LAK on r2SCAN geometries run on amorphous InGaZnO4 (cooled at 270 K/ps), O atom (bonded to 1 In, 1 Ga and 1 Zn; 2.80 Å from the defect) at an O vacancy (charge 0; the missing O was bonded to 2 In and 1 Ga; nearest metals In at 1.0 Å, In at 2.2 Å, Ga at 2.9 Å, Ga at 3.4 Å and Zn at 3.7 Å) (remark: such values missed their lab check; a learned potential made the glass; the structure isn't a minimum in HSE06) finished: ¹⁷O quadrupole coupling C_Q (eQV_zz/h) = 4.91 MHz